DFT results

an independent-particle absorption spectrum (r2SCAN, shifted to G0W0's gap) run on ScAsP4 (P2_1/m, no. 11) finished: absorption coefficient at 1064 nm = 2.09 per μm, birefringence (λ = 1064 nm) = 0.362, index of refraction n for 1064 nm light = 4.14, calculated absorption onset relative to the band gap = 0.33 eV
an independent-particle absorption spectrum (r2SCAN+rVV10, shifted to HSE06's gap) run on NaNbTe2 (R3m, no. 160), gap: HSE06, wavelength: 1064, thickness: 500 (remark: on HSE06's gap) finished: absorption coefficient at 1064 nm = 0.00 per μm, theoretical maximum solar cell efficiency for a film 500 nm thick = 21.6 %, index of refraction n for 1064 nm light = 4.67, birefringence (λ = 1064 nm) = 2.046